Calculated properties

r2SCAN gives orthorhombic Zr₃Ru₄Al (space group #47) a plasma frequency of 4.39 eV, a rms Fermi velocity of 6.69 ×10⁵ m/s, a resistivity times mean free path of 17.9 ×10⁻¹⁶ Ω m², a lowest plasma frequency of 3.53 eV, a highest plasma frequency of 5.24 eV and a resistivity times mean free path along best axis of 13.5 ×10⁻¹⁶ Ω m².
r2SCAN+U+rVV10 gives orthorhombic NaAgMnBr₄ (space group #74) a mean spins with what they induce (Mn) of 5 μB.
HSE06 gives rhombohedral CaPuCl₆ (space group #148) a computed band gap of 2.70 eV.
r2SCAN gives Rb2Ga3 (space group I4/mmm) an electrons per atom (filled shells, Rb 4p) of 6.0, a band centre from the valence band top (filled shells, Rb 4p) of -13.16 eV, an electrons per atom (filled shells, Ga 4s) of 1.2, a band centre from the valence band top (filled shells, Ga 4s) of -5.95 eV, an electrons per atom (filled shells, Ga 4p) of 2.3 and a band centre from the valence band top (filled shells, Ga 4p) of -2.64 eV.
HSE06 predicts that orthorhombic Sr₃CaFe₄O₁₂ (space group #38) has a computed gap of one spin of 1.98 eV.
r2SCAN predicts that tetragonal MnCo₂AlC (space group #123) has a largest spin moment within a sphere of 2.24 μB.
r2SCAN shifted to the HSE06 gap gives trigonal KCrOsO₆ (space group #149) a refractive index at long wavelengths of 2.82, an electronic permittivity of 7.97, a refractive index at 589 nm of 2.97, a birefringence at long wavelengths of 1.008, a birefringence at 589 nm of 2.252 and an onset of direct absorption at 1 per μm of 1.35 eV.
GW (G0W0@r2SCAN) gives tetragonal Rb₂NiO₂ (space group #139) a computed least direct gap of 4.20 eV, a computed band gap with spin-orbit coupling of 4.10 eV, a quasiparticle weight at valence top of 0.72 and a quasiparticle weight at conduction bottom of 0.69.